DFT results

Compound; System; Theory; Result
HfO₂ (polar orthorhombic Pca2₁) doped with La on 6.25% of the cation sublattice and charge-balanced by vacancies on 1.56% of O sites; (111) thin film under -1% biaxial strain, one quasirandom Hf₃₀La₂O₆₃ supercell; r²SCAN+rVV10; "ECN(La) 6.5; mean bond length of lanthanum atoms 2.381 Å; ECN(Hf) 6.6; mean bond length of hafnium atoms 2.123 Å; ECN(O) 3.3; mean bond length of oxygen atoms 2.128 Å"
ZrO₂ (polar orthorhombic Pca2₁) doped with La on 6.25% of the cation sublattice and charge-balanced by vacancies on 1.56% of O sites; (111) thin film under -3% biaxial strain, one quasirandom Zr₃₀La₂O₆₃ supercell; r²SCAN+rVV10; "ECN(La) 7.1; mean bond length of lanthanum atoms 2.398 Å; ECN(Zr) 6.5; mean bond length of zirconium atoms 2.122 Å; ECN(O) 3.3; mean bond length of oxygen atoms 2.127 Å"
Hf₀.₅Zr₀.₅O₂ (polar orthorhombic Pca2₁) doped with La on 6.25% of the cation sublattice and charge-balanced by vacancies on 1.56% of O sites; (001) thin film under -1% biaxial strain, one quasirandom Hf₁₅Zr₁₅La₂O₆₃ supercell; r²SCAN+rVV10; "ECN(La) 6.5; mean bond length of lanthanum atoms 2.387 Å; ECN(Hf) 6.7; mean bond length of hafnium atoms 2.126 Å; ECN(Zr) 6.6; mean bond length of zirconium atoms 2.134 Å"